When orthorhombic Ca2BrCl3 in I212121 is calculated with r2SCAN+rVV10, the heat of formation is -2.62 eV per atom. We ran r2SCAN on benitoite-type BaTiSi3O9 and found that its heat of formation is -3.20 eV per atom. We ran r2SCAN on Mg2Ru3Ir2Si3 in R-3m and found that its heat of formation is -0.59 eV per atom. When orthorhombic lanthanum niobium oxide (LaNbO3) in Pnma is calculated with r2SCAN, the heat of formation is -3.06 eV per atom.